First-principles data

At the r2SCAN level, a neutral interstitial B atom (Bᵢ) in Au₅InGe in P4/mmm (28-atom simulation cell) shows a maximum host-atom displacement of 0.812 Å.
At the HSE06 level, a neutral native Hf interstitial (Hfᵢ) in La₂HfZrO₇ in Imma (44-atom simulation cell) shows a maximum host-atom displacement of 0.475 Å.
According to r2SCAN, a neutral vacant Hf site (VHf) (14-fold site) in Hf₆IrSb₂ in P31m (27-atom simulation cell) has a maximum host-atom displacement of 0.206 Å.
At the r2SCAN level, a neutral interstitial N atom (Nᵢ) in Y₆BiSe₅ in C2/m (36-atom simulation cell) shows a maximum host-atom displacement of 0.366 Å.
At the r2SCAN level, a neutral native Pb interstitial (Pbᵢ) in Pb₇S₃Se₄ in Cm (42-atom simulation cell) shows a maximum host-atom displacement of 1.452 Å.
At the r2SCAN level, a neutral native Sr interstitial (Srᵢ) in LiSrCrF₆ in P312 (27-atom simulation cell) shows a maximum host-atom displacement of 2.406 Å.
At the r2SCAN level, a neutral vacant N site (VN) (site 3 of 4) in Mg₃GeSi₄N₈ in C2 (32-atom simulation cell) shows a maximum host-atom displacement of 1.303 Å.
According to r2SCAN, a neutral interstitial F atom (Fᵢ) in InGa₅AlAs₇ in R3m (42-atom simulation cell) has a maximum host-atom displacement of 0.442 Å.
At the PBEsol level, a neutral interstitial H atom (Hᵢ) in Mg₂Cd₅STe₆ in Cm (28-atom simulation cell) shows a maximum host-atom displacement of 0.564 Å.
At the r2SCAN level, a neutral interstitial O atom (Oᵢ) in CaMgIn in I4/mmm (30-atom simulation cell) shows a maximum host-atom displacement of 0.217 Å.
At the HSE06 level, a neutral native S interstitial (Sᵢ) in Cd₅S₃Se₂ in C2 (30-atom simulation cell) shows a maximum host-atom displacement of 1.103 Å.
At the HSE06 level, a neutral interstitial Li atom (Liᵢ) in CsClF₆ in R-3 (24-atom simulation cell) shows a maximum host-atom displacement of 1.331 Å.
According to r2SCAN, a neutral native Y interstitial (Yᵢ) in La₂Y₂O in P4/mmm (30-atom simulation cell) has a maximum host-atom displacement of 0.553 Å.
According to r2SCAN, a neutral interstitial C atom (Cᵢ) in Hf₄SiN₃ in P6₃/mmc (48-atom simulation cell) has a maximum host-atom displacement of 0.073 Å.
At the r2SCAN level, a neutral native Y interstitial (Yᵢ) in Y₃Zn₂Al₃ in Cmcm (48-atom simulation cell) shows a maximum host-atom displacement of 0.678 Å.
According to r2SCAN, a neutral interstitial H atom (Hᵢ) in Cd₄HgZnTe₆ in Cm (36-atom simulation cell) has a maximum host-atom displacement of 0.514 Å.